Ga2TeSe in No. 186
functional: r²SCAN+rVV10
bulk elastic modulus: 29 GPa